DFT results

1. trigonal ordered Cs0.5K0.5AgTe (P-3m1): PBEsol+D3(BJ) electron effective mass m* 0.08 mₑ
2. CsAcSe2 (P63/mmc), on the lattice of CsAcS2: DFT-PBEsol wavenumber of the lowest-lying optical phonon at the Brillouin zone centre (negative if imaginary) 34.09 cm-1, average electronic part of the relative permittivity 5.466, static refractive index n(0) averaged over directions 2.338, birefringence (ne − no) -0.146